[PET-OMat-S (machine-learned potential)] HfMn6Ge6 (P6/mmm): average volume per atom = 14.1 A^3/atom